Simulation summary

Within derived from HSE06, and from the study of self-trapping (r2SCAN+rVV10, with the carrier's self-interaction removed), with any spin-orbit correction, Y2NF3 (I-42d, #122) is found to have a calculated separation of the self-trapped hole level from the CBM (any SOC correction included in the gap) of 2.98 eV. CuGaPb2 (I4/mcm, #140) was studied in r2SCAN meta-GGA, where its E_f equals 0.09 eV atom⁻¹. NaSc6Hf2N9 (P-6m2, #187) (NM calculation) was studied in r2SCAN meta-GGA, where its crystallographic density Dx equals 6.05 g/cm3 and its E_coh equals 6.48 eV atom⁻¹. Within GGA-PBEsol, La2Tm3Ru2 (1 0 -1) (C2/c, #15) is found to have a surface energy per unit area of 1.06 J/m^2.